When ordered Hg<sub>0.25</sub>Cd<sub>0.75</sub>O (space group No. 31) is calculated with r²SCAN, the closest Cd–O contact distance is 2.18 Å and the closest Hg–O contact distance is 2.25 Å.

We ran r2SCAN+SOC on barium strontium magnesium phosphide (BaSrMgP<sub>2</sub>) (space group No. 36) and found that its thermopower S (undoped, T = 900 K) is -364 μV/K.

When TiPtSi (space group F-43m) is calculated with r²SCAN, the powder SHG coefficient is 23.9 pm/V, the maximum second-order NLO coefficient d for co-polarized fundamental and SH waves is 32.7 pm/V, the refractive index (RI) is 4.033 and the Miller coefficient is 0.007 pm/V.

We ran r²SCAN on alpha-WNbLiO<sub>6</sub> and found that its pressure derivative of the highest mode frequency is 3.6 cm-1/GPa, its Grueneisen coefficient of the highest-lying vibrational mode is 0.42, its lowest mode Grüneisen parameter γ<sub>i</sub>, excluding modes below 50 cm-1 is -3.3 and its B<sub>0</sub> is 113 GPa.

We ran r²SCAN on ordered ZnTe<sub>0.5</sub>Se<sub>0.5</sub> (space group No. 115) and found that its temperature derivative of the conduction band minimum energy at 300 K without thermal expansion is -0.16 meV/K, its CBM ZPR (fixed lattice) is -20 meV and its phonon-induced CBM shift at T = 300 K in a fixed cell is -57 meV.

When Er2Rh3Si (space group R-3m) is calculated with r²SCAN, the pressure derivative of the highest mode frequency is 5.7 cm-1/GPa, the Grueneisen coefficient of the highest-lying vibrational mode is 2.59, the lowest mode Grüneisen parameter γ<sub>i</sub>, excluding modes below 50 cm-1 is 0.8 and the B<sub>0</sub> is 160 GPa.

When potassium phosphide (K<sub>2</sub>P<sub>3</sub>) (space group No. 69) is calculated with r2SCAN and r2SCAN+rVV10, the highest polar LO phonon frequency is 505 1/cm.

When Ba5Ti2N6 (space group P-1) is calculated with HSE06, the high-frequency dielectric constant is 6.03, the refractive index (RI) is 2.46, the double refraction is 0.078, the reflectance in the transparent region below the gap is 0.177 and the electronic dipole polarizability is 39.1 Å³ per formula unit.